{"compound": "tetragonal SrPbGe2O6", "space_group": "P4/mmm", "method": "MACE-MPA-0 (machine-learned potential)", "elastic constant C44 [GPa]": 138.6}
{"compound": "NiAs-type SnCu", "system": "point defect Co_{Cu}, 1 in 16", "method": "PET-OMat-S (machine-learned potential)", "substitution energy [eV]": -0.13}
{"compound": "(10-10) hexagonal RuNiSi surface", "space_group": "P-62m", "system": "17.3 Å film", "method": "PBEsol", "surface energy [J/m2]": 2.31}
{"compound": "tetragonal TaVN", "space_group": "P4/nmm", "system": "point defect N_{i}⁰, 24-atom cell, from the pure elements", "method": "PBEsol", "formation energy [eV]": -1.06}